At the HSE06 level, a hydrogen–silver defect pair (H<sub>i</sub>–Ag<sub>Si</sub>) in Si-I (charge -1, spin 1/2, about Cs symmetry, nucleus: Si with 4 Si at 2.36 to 2.37 Å, 2.36 Å from the atom with the most spin, mean of 2 alike) (remark: not fully relaxed) shows a Voronoi spin population of the atom of 0.041 electrons, a N<sub>s</sub>↑ − N<sub>s</sub>↓ in the atom's PAW sphere of 0.002 electrons, a p-projected spin magnetization within the atom's PAW sphere of 0.009 electrons and a d-orbital spin population in the atom's PAW sphere of 0.004 electrons.

According to PBEsol on HSE06 geometries, interstitial tantalum (Ta<sub>i</sub>) in 4H-CSi (space group P6<sub>3</sub>mc, No. 186) (4H polytype, charge 0, spin 1/2, about C3v symmetry, nucleus: Si with 4 C at 1.78 to 2.01 Å and 1 Ta at 2.25 Å, 2.25 Å from the atom with the most spin, mean of 3 alike) has a Voronoi spin population of the atom of 0.024 electrons.

At the r²SCAN on HSE06 geometries level, Si on Hf's site next to interstitial O in monoclinic HfO2 (space group P21/c) (charge -1, spin 1/2, about C1 symmetry, nucleus: Hf with 7 O at 2.06 to 2.20 Å, 2.14 Å from the atom with the most spin) (remark: this charge is never the stable one) shows a Voronoi spin population of the atom of 0.000 electrons.